{"compound": "MoO₂Cl₂ on F-capped TiN(111), one full F layer on the next layer's N sites", "system": "coverage 1.08 per nm², reacted: split into MoOFCl2 (with F from the surface, unbound) and O (on Ti), 1 Mo-O bond opened", "method": "r2SCAN+rVV10", "remark": "not checked against measurements; an idealized termination; other products may be lower", "reactive adsorption energy relative to the gas-phase molecule (negative = exothermic) [eV]": -1.25}
{"compound": "clean (110) surface of tantalum", "system": "Mg atom (in C10H8Mg; bonded to 7 C, and to 3 Ta of the surface) of reacted MgCp2 (split into C10H8Mg (on Ta) and 2 × H (on Ta)), coverage 0.81 per nm²", "method": "r2SCAN ΔSCF on r2SCAN+rVV10 geometries", "remark": "its lab check passed, but had no case like this; its calibration, in a metal, may not carry over; other products may be lower", "BE(Mg 2p3/2) relative to the Fermi edge with single-line experimental calibration [eV]": 50.42}
{"compound": "SiC", "space_group": "P63mc", "system": "wurtzite structure, in shear on (0001) along [2-1-10], other stresses relaxed", "method": "DFT-r2SCAN", "minimum phonon frequency over q-points commensurate with a small supercell at a shear strain of 28% (excluding acoustic modes at Γ, imaginary given as negative) [THz]": 3.79}
{"compound": "α-Al₂O₃(0001) (hydroxylated, bridging OH: 15.3 nm⁻²)", "system": "band of the symmetric Al-C stretch of CH3 bonded to Al (3 modes per cell) at the reacting site after the step O-SiMe3* + Al2Me6 → O-Al2Me5* + SiMe4 (earlier: SiMe3(NMe2) binds at O-H and loses NMe2 as HNMe2), 1.4 nm² cell", "method": "DFT-PBEsol", "remark": "not checked against measurements; the product may have lower forms; less sure, as it couples to atoms that were held", "absolute IR intensity A per cell (E-field perpendicular to the surface) [km/mol]": 20}